r2SCAN+rVV10 predicts that polar orthorhombic (Pca21) HfO2 with Sc on 12.5% of the cation sites and Ta on 12.5% of the cation sites (stress-free, one quasi-random Hf24Sc4Ta4O64 cell, single domain, axis 1 the long one and 3 along the polarization as counted from fluorite) (remark: not checked against measurements) has a piezoelectric coefficient d33 of -1.9 pm/V, a piezoelectric coefficient d31 of -3.5 pm/V, a piezoelectric coefficient d32 of -1.9 pm/V, a piezoelectric coefficient d15 of -3.2 pm/V, a piezoelectric coefficient d24 of 6.7 pm/V and a substrate-clamped piezoelectric response d33,f along c of -3.50 pm/V.
r2SCAN+rVV10 predicts that polar orthorhombic (Pca21) HfO2 with Gd on 12.5% of the cation sites, Si on 6.25% of the cation sites and compensating vacancies on 3.12% of the O sites (stress-free, one quasi-random Hf26Gd4Si2O62 cell, single domain, axis 1 the long one and 3 along the polarization as counted from fluorite) (remark: not checked against measurements; the polar phase is strongly distorted; functionals disagree widely) has a piezoelectric coefficient d33 of -16.7 pm/V and a substrate-clamped piezoelectric response d33,f along c of -18.56 pm/V.
DFT (LDA) predicts that polar orthorhombic (Pca21) ZrO2 with Ba on 9.38% of the cation sites and compensating vacancies on 4.69% of the O sites (zero external stress, one Zr29Ba3O61 SQS supercell, one domain, index 1 for the long axis and 3 for the polar axis, pointing along P relative to fluorite) (remark: not checked against measurements; the polar phase is strongly distorted) has a piezoelectric coefficient d33 of -3.0 pm/V, a piezoelectric coefficient d31 of 8.1 pm/V, a piezoelectric coefficient d32 of -5.3 pm/V, a piezoelectric coefficient d15 of 12.0 pm/V, a piezoelectric coefficient d24 of 5.8 pm/V and a substrate-clamped piezoelectric response d33,f along c of -2.16 pm/V.
DFT (LDA) gives wurtzite Al0.75Sc0.25N with Ca on 4.17% of the cation sites and O on 4.17% of the anion sites (stress-free, one quasi-random Al34Sc12Ca2N46O2 cell, single domain) (remark: the same calculation in r2SCAN+rVV10 missed its lab check) a piezoelectric coefficient d33 of 21.3 pm/V, a piezoelectric coefficient d31 of -7.9 pm/V, a piezoelectric coefficient d15 of -3.2 pm/V and a substrate-clamped piezoelectric response d33,f along c of 11.62 pm/V.
DFT-HSE06 gives AlN (wurtzite), Sr content 12.5% and Si content 12.5% of cation sites (no applied stress, one SQS realization with cell contents Al36Sr6Si6N48, uniformly poled (one domain)) (remark: the same calculation in r2SCAN+rVV10 missed its lab check) a piezoelectric coefficient d33 of 4.6 pm/V, a piezoelectric coefficient d31 of -2.0 pm/V, a piezoelectric coefficient d15 of -3.9 pm/V and a substrate-clamped piezoelectric response d33,f along c of 3.33 pm/V.
DFT-PBEsol gives Al0.75Sc0.25N (wurtzite), Y content 4.17% of cation sites (no applied stress, one SQS realization with cell contents Al34Sc12Y2N48, uniformly poled (one domain)) (remark: the same calculation in r2SCAN+rVV10 missed its lab check) a piezoelectric coefficient d33 of 19.8 pm/V, a piezoelectric coefficient d31 of -7.4 pm/V, a piezoelectric coefficient d15 of -3.2 pm/V and a substrate-clamped piezoelectric response d33,f along c of 11.03 pm/V.
DFT-PBEsol gives GaN (wurtzite), Ca content 16.7% and Ti content 16.7% of cation sites (no applied stress, one SQS realization with cell contents Ga32Ca8Ti8N48, uniformly poled (one domain)) (remark: the same calculation in r2SCAN+rVV10 missed its lab check) a piezoelectric coefficient d33 of 8.5 pm/V, a piezoelectric coefficient d31 of -3.7 pm/V, a piezoelectric coefficient d15 of -4.2 pm/V and a substrate-clamped piezoelectric response d33,f along c of 5.07 pm/V.
DFT-r2SCAN predicts that hexagonal wurtzite Al0.67Sc0.33N with a cation-site Be fraction of 2.08% and an anion-site O fraction of 2.08% (no applied stress, one SQS realization with cell contents Al31Sc16BeN47O, uniformly poled (one domain)) (remark: the same calculation in r2SCAN+rVV10 missed its lab check) has a piezoelectric coefficient d33 of 20.8 pm/V, a piezoelectric coefficient d31 of -7.4 pm/V, a piezoelectric coefficient d15 of -2.1 pm/V and a substrate-clamped piezoelectric response d33,f along c of 11.80 pm/V.